- Sr2As in I4/mmm: MACE-MPA-0 (machine-learned potential) maximum zone-centre phonon frequency ω_max of the modelled cell 143.1 cm-1
- Al₂La₂S in C2/m: PET-MAD-S 1.6 (machine-learned potential) maximum zone-centre phonon frequency ω_max of the modelled cell 380.6 cm-1